[r2SCAN meta-GGA] La4Ni3Pd (space group No. 25): width of hyperbolic range = 0.00 eV, mean interband ε2 from 800 to 2500 nm = 26
[r²SCAN+rVV10] MgBi2 (space group Cmcm): width of hyperbolic range = 0.00 eV, mean interband ε2 from 800 to 2500 nm = 28
[r2SCAN meta-GGA] Ba2CuIn4Ga3 (space group No. 115): width of hyperbolic range = 0.00 eV, mean interband ε2 from 800 to 2500 nm = 30
[r2SCAN meta-GGA] Zr4Al3 (space group No. 191): width of hyperbolic range = 0.00 eV, mean interband ε2 from 800 to 2500 nm = 44